TiNiO3 [R32], R32 ordered phase, 12% dissimilar pairs
functional: DFT (PBEsol)
electronic DOS in a window of about ±0.4 eV centered on the Fermi energy: 0.372 states/eV per atom
spin polarisation of the electronic states near the Fermi level: -10.44 %
maximum local spin moment: 1.362 μB
energy per atom referenced to the R32-ordered phase with 88% unlike pairs: 52.06 meV/atom
observed: TiNiO3 (R-3): ordered moment = 2.3 μB (for Ni, neutron diffraction)

NiSbO4 [I4_1md], using the NiPO4 cell parameters
functional: DFT (PBEsol)
electronic DOS in a window of about ±0.4 eV centered on the Fermi energy: 0.254 states/eV per atom
spin polarisation of the electronic states near the Fermi level: -13.42 %
maximum local spin moment: 0.653 μB

NiFeRh2Zr8 [P42_12], biaxial ε_∥ = -0.75%, (001) plane
functional: r2SCAN meta-GGA
electronic DOS in a window of about ±0.4 eV centered on the Fermi energy: 1.073 states/eV per atom
strain energy per atom: 1.715 meV/atom
avg. in-plane stress (+ = tension): -1.947 GPa

PdCoFe10 [P-1]
functional: r2SCAN meta-GGA
electronic DOS in a window of about ±0.4 eV centered on the Fermi energy: 0.484 states/eV per atom
spin polarisation of the electronic states near the Fermi level: -49.32 %
maximum local spin moment: 2.934 μB